DFT results

With PET-OMat-S+D3(BJ) (machine-learned potential), we obtain for In3GaN4 (P-43m) (+2.4% biaxial strain in the (110) plane) an energy relative to the unstrained cell of 13.78 meV/atom and a mean in-plane stress, positive in tension of 6.183 GPa.

Calculations on marcasite ruthenium diphosphide (+1.5% biaxial strain in the (100) plane) with DFT (PBEsol) yield an energy relative to the unstrained cell of 7.407 meV/atom and a mean in-plane stress, positive in tension of 5.533 GPa.

Calculations on a sheet of arsenic (As) (+1% uniaxial strain in its plane, at right angles to a shortest lattice vector) with DFT (PBEsol) yield an energy relative to the unstrained cell of 0.131 meV/atom and a uniaxial stress, positive in tension of 0.113 N/m.

With DFT (PBEsol), we obtain for Bi3Sb (R3m) (+0.5% biaxial strain in the (0001) plane) an energy relative to the unstrained cell of 0.414 meV/atom and a mean in-plane stress, positive in tension of 0.409 GPa.

With vdW-DF2, we obtain for a sheet of SnSSe (+1.5% uniaxial strain in its plane, at right angles to a shortest lattice vector) an energy relative to the unstrained cell of 1.527 meV/atom and a uniaxial stress, positive in tension of 0.700 N/m.

Calculations on CsLaS2 (R-3m) (+2% biaxial strain in the (0001) plane) with PET-OMAD-S (machine-learned potential) yield an energy relative to the unstrained cell of 5.286 meV/atom and a mean in-plane stress, positive in tension of 1.323 GPa.

Calculations on Zr2TiN3 (P-3m1) (-1.5% biaxial strain in the (0001) plane, other dimensions held) with MACE-MPA-0 (machine-learned potential) yield an energy relative to the unstrained cell of 9.658 meV/atom and a mean in-plane stress, positive in tension of -9.408 GPa.

With PET-OMat-S (machine-learned potential), we obtain for RuIr (P-6m2) (+0.5% biaxial strain in the (10-10) plane) an energy relative to the unstrained cell of 1.377 meV/atom and a mean in-plane stress, positive in tension of 3.055 GPa.

With PET-OMat-S (machine-learned potential), we obtain for 21R-SiC (R3m) (+2.4% biaxial strain in the (0001) plane) an energy relative to the unstrained cell of 20.09 meV/atom and a mean in-plane stress, positive in tension of 12.16 GPa.

Calculations on Ge5C3 (Cm) (+3% biaxial strain in the (001) plane, other dimensions held) with DFT (PBEsol) (remark: doubtful) yield an energy relative to the unstrained cell of 19.08 meV/atom.

Calculations on Cd3Se2Te (Cmc2_1) (+1% biaxial strain in the (010) plane) with bond-order (force field) yield an energy relative to the unstrained cell of 1.561 meV/atom and a mean in-plane stress, positive in tension of 0.822 GPa.

With GFN1-xTB (tight binding), we obtain for Al2PAs (P-4m2) (+3% shear strain between [100] and [001]) an energy relative to the unstrained cell of 2.619 meV/atom and a shear stress of 1.300 GPa.

With GFN1-xTB (tight binding), we obtain for wurtzite indium(III) phosphide (+1.6% uniaxial strain along [1-100], other dimensions held) an energy relative to the unstrained cell of 2.156 meV/atom and a uniaxial stress, positive in tension of 1.614 GPa.

Calculations on Ge7Si (P3m1) (+1% biaxial strain in the (0001) plane, other dimensions held) with GFN1-xTB (tight binding) yield an energy relative to the unstrained cell of 2.433 meV/atom and a mean in-plane stress, positive in tension of 1.572 GPa.

With DFT (PBEsol), we obtain for orthorhombic tridymite (SiO2) (C2221) (-1.6% biaxial strain in the (100) plane) an energy relative to the unstrained cell of 2.741 meV/atom and a mean in-plane stress, positive in tension of -1.354 GPa.

With PET-OMAD-S+D3(BJ) (machine-learned potential), we obtain for BiCu3S3 (R-3) (+0.8% biaxial strain in the (0001) plane) an energy relative to the unstrained cell of 0.885 meV/atom and a mean in-plane stress, positive in tension of 1.027 GPa.